DFT results

Within PET-MAD-S 1.6 (machine-learned potential), ZnY2 in P4/mmm is found to have an enthalpy of formation of -0.26 eV/atom.

Al<sub>2</sub>In<sub>4</sub>PSb<sub>5</sub> in No. 156 was studied in PBEsol+D3(BJ), where its enthalpy of formation equals 0.00 eV/atom.

Within HSE06+D3(BJ), Pt<sub>3</sub>HfS<sub>3</sub>Se<sub>5</sub> in No. 6 (remark: doubtful: it includes the strain energy of another functional's geometry) is found to have an enthalpy of formation of -0.72 eV/atom.

Sn7Ge4Si in P3m1 was studied in DFT (LDA), where its enthalpy of formation equals 0.09 eV/atom.

Lu<sub>4</sub>Sr<sub>2</sub>BaO<sub>9</sub> in No. 146 was studied in DFT (PBEsol), where its enthalpy of formation equals -3.29 eV/atom.

SnGeHfO<sub>6</sub> in No. 149 was studied in DFT (r2SCAN), where its enthalpy of formation equals -2.34 eV/atom.

Within PET-OMat-S (machine-learned potential), Ti<sub>3</sub>Ge in No. 139 is found to have an enthalpy of formation of -0.39 eV/atom.

Within SevenNet-l3i5 (machine-learned potential), InPOTeSe<sub>2</sub> in No. 1 is found to have an enthalpy of formation of -0.58 eV/atom.

Al<sub>3</sub>Zn<sub>2</sub>Sc in No. 191 was studied in AM05 (remark: doubtful: it includes the strain energy of another functional's geometry), where its enthalpy of formation equals -0.11 eV/atom.

Within DFT (r2SCAN), ZnSi in No. 11 is found to have an enthalpy of formation of 0.24 eV/atom.

ordered Mg<sub>0.2</sub>Cd<sub>0.8</sub>Te in No. 119 was studied in BEEF-vdW, where its enthalpy of formation equals -0.54 eV/atom.

PdTiZr in No. 129 was studied in rSCAN (remark: doubtful: it includes the strain energy of another functional's geometry), where its enthalpy of formation equals -0.47 eV/atom.

BaCa2Al in P4/mmm was studied in vdW-DF-cx, where its enthalpy of formation equals -0.08 eV/atom.

Within PET-OMat-S (machine-learned potential), Ni<sub>2</sub>LaSi in No. 166 is found to have an enthalpy of formation of -0.66 eV/atom.

NiScC<sub>2</sub> in No. 38 was studied in SevenNet-l3i5 (machine-learned potential), where its enthalpy of formation equals -0.37 eV/atom.

LaY<sub>3</sub>PSbBi<sub>2</sub> in No. 6 was studied in hybrid DFT (HSE06), where its enthalpy of formation equals -1.36 eV/atom.

Within mBEEF, SnRaNa<sub>2</sub>Se<sub>4</sub> in No. 121 is found to have an enthalpy of formation of -1.25 eV/atom.

Within MACE-MPA-0+D3(BJ) (machine-learned potential), SrZnOTe in Cmc21 is found to have an enthalpy of formation of -1.67 eV/atom.

Within DFT (PBEsol), Lu<sub>2</sub>Ac<sub>2</sub>Te<sub>3</sub>S<sub>3</sub> in No. 8 is found to have an enthalpy of formation of -1.79 eV/atom.

Within SG4, Mg2SiGeAs4 in I-4 is found to have an enthalpy of formation of -0.21 eV/atom.

Ba<sub>2</sub>Sb<sub>2</sub>O<sub>5</sub> in No. 14 was studied in DFT (LDA), where its enthalpy of formation equals -2.41 eV/atom.

ZnCuY<sub>2</sub>Sb<sub>2</sub>O<sub>2</sub> in No. 115 was studied in MACE-MPA-0 (machine-learned potential), where its enthalpy of formation equals -1.70 eV/atom.

Ti5Pt3 in P-4m2 was studied in DFT (r2SCAN), where its enthalpy of formation equals -0.88 eV/atom.

AuTlI<sub>2</sub> in No. 12 was studied in DFT (r2SCAN), where its enthalpy of formation equals -0.51 eV/atom.

Sn<sub>3</sub>AlCa<sub>2</sub>Ge<sub>4</sub> in No. 8 was studied in DFT (r2SCAN), where its enthalpy of formation equals -0.23 eV/atom.

Rb<sub>2</sub>K<sub>2</sub>SSe in No. 99 was studied in PET-OMat-S (machine-learned potential), where its enthalpy of formation equals -0.96 eV/atom.

InNaGeO<sub>4</sub> in No. 82 was studied in SevenNet-l3i5 (machine-learned potential), where its enthalpy of formation equals -1.61 eV/atom.

Within DFT (PBEsol), NbTa<sub>3</sub>Cu<sub>4</sub>O<sub>12</sub> in No. 5 is found to have an enthalpy of formation of -2.07 eV/atom.

Ca<sub>2</sub>YSbO<sub>6</sub> in No. 146 was studied in DFT (PBEsol), where its enthalpy of formation equals -2.75 eV/atom.

WZrC2 in P-6 was studied in optB86b-vdW, where its enthalpy of formation equals -0.06 eV/atom.

Cd2AsI in I-42d was studied in PBEsol+D3, where its enthalpy of formation equals -0.31 eV/atom.

Within DFT (PBEsol), SrSeF<sub>6</sub> in No. 12 is found to have an enthalpy of formation of -2.53 eV/atom.